Calculated properties

Calculations on triclinic CoNi₂Sn₈ (P1̄, No. 2) with MACE-MPA-0 (machine-learned potential) yield a compression modulus of 72 GPa.
With DFT-PBEsol, we obtain for monoclinic IrPtCo₆Si₄ (Pm, No. 6) ((001) biaxial strain, ε_∥ = +1%, ε_⊥ = 0) an avg. NN distance r_NN of 2.304 Å, a shortest bond length from Ir to its first coordination sphere of 2.408 Å and a d_max from Ir to its first coordination shell of 2.732 Å.
With r2SCAN+D3(BJ), we obtain for monoclinic C₆H₆N₂OS₂ (P2₁, No. 4) (1 GPa) a unit-cell parameter a of 8.915 Å, a length of lattice vector c of 9.873 Å, a calculated density of 1.727 g/cc, an avg. NN distance r_NN of 1.213 Å, a shortest bond length from H to its first coordination sphere of 1.012 Å and a d_max from H to its first coordination shell of 1.083 Å.
Calculations on tetragonal WPt₄ (I4/m, No. 87) with DFT-r2SCAN (remark: doubtful: it includes the strain energy of another functional's geometry) yield a ΔH_f of -0.3 eV per atom.